Calculated properties

## GaAl2As2Sb (space group No. 119)
PBEsol results
C13: 47.29 GPa
C33: 97.05 GPa
C44: 44.54 GPa
Hill-averaged Poisson ratio: 0.265
hardness (Vickers, empirical estimate): 5.367 GPa
v_L (polycrystal): 5.029 km/s

## TaNbB2 (space group P-6m2)
rSCAN results
D(E) averaged from about 0.2 eV below to about 0.2 eV above E_F: 0.128 states/eV per atom